With r2SCAN+rVV10 with HSE06 band edges, we obtain for MoS2 on GaS (remark: this method failed a lab check: barrier for holes) a valence band offset of GaS with respect to MoS2 of -0.578 eV.

With r2SCAN+rVV10 with HSE06 band edges, we obtain for the WSeS/WS2 vdW heterojunction (remark: this method failed a lab check: barrier for holes) a valence band offset of WS2 with respect to WSeS of 0.052 eV.